Calculated properties

1. HfAg2Cs2Se4 (No. 21): rSCAN electron effective mass 0.34 electron masses
2. Ba2Ag2SeTeF2 (P4mm), +3% biaxial strain in the (100) plane: PET-MAD-S 1.6 (machine-learned potential) (remark: without LO-TO splitting) highest zone-center phonon 246 cm⁻¹
3. rock-salt HfC (No. 225), (111) plane strained biaxially by +2%: HISS+SOC lowest optical phonon at the zone centre (negative if imaginary) 365.6 cm⁻¹
4. Al3Cu2CoCa3Sr3 (No. 8), at 1 gigapascals: PET-OMat-S (machine-learned potential) volume 29 Å³ per atom
5. CuAgLa2 (No. 225): GGA-PBEsol (remark: without LO-TO splitting) highest zone-center phonon 109 cm⁻¹
6. GaCuPt2 (No. 65): PET-MAD-S 1.6 (machine-learned potential) lowest optical phonon at the zone centre (negative if imaginary) -31.06 cm⁻¹
7. TiCaF6 (No. 225), uniaxial [110] strain of +2%, laterally clamped: HSE theoretical band gap 7.0 eV
8. ordered K0.5Na0.5CN (No. 15): vdW-DF3-opt1 volume 18 Å³ per atom